Calculations on a freestanding sheet of Ga6Se5S with HSE06@PBE (remark: doubtful) yield an ionization potential of 6.25 eV.